Calculated properties

A Mn–O defect pair (MnGa–ON) in GaN (spin-5/2 center with charge 0, near-Cs symmetry) was studied in DD-PBE0 on HSE06 geometries, where its integrated spin density summed over all Ga sites equals 0.10 electrons, its integrated spin density summed over all Mn sites equals 4.55 electrons, its integrated spin density summed over all N sites equals 0.28 electrons and its integrated spin density summed over all O sites equals 0.07 electrons.
Within PBEsol on HSE06 geometries, In on Ga's site next to a vacancy of Ga in beta-Ga2O3 (C2/m) (charge -2, spin 1/2, on the Ga site with 4 O at a mean 1.84 Å and the Ga site with 6 O at a mean 2.00 Å, about Cs symmetry) is found to have an integrated spin density summed over all Ga sites of -0.02 electrons, an integrated spin density summed over all In sites of 0.00 electrons and an integrated spin density summed over all O sites of 1.02 electrons.
Substitutional Li on the Ga site (LiGa) in GaP (q = -1, S = 1/2, approximately C_3v symmetry) was studied in DD-PBE0 on HSE06 geometries, where its integrated spin density summed over all Ga sites equals 0.08 electrons, its integrated spin density summed over all Li sites equals 0.05 electrons and its integrated spin density summed over all P sites equals 0.88 electrons.
A N–W defect pair (NO–WIn) in InGaZnO4 (P2/m) (Ga and Zn ordered in rows, charge +1, spin 1/2, on the In site with 6 O at a mean 2.19 Å and the O site with 1 Ga and 3 In at a mean 2.15 Å, about Cs symmetry) was studied in DD-PBE0 on HSE06 geometries (remark: sensitive to the k-mesh), where its integrated spin density summed over all Ga sites equals 0.00 electrons, its integrated spin density summed over all In sites equals 0.04 electrons, its integrated spin density summed over all N sites equals -0.04 electrons, its integrated spin density summed over all O sites equals 0.20 electrons, its integrated spin density summed over all W sites equals 0.79 electrons and its integrated spin density summed over all Zn sites equals 0.01 electrons.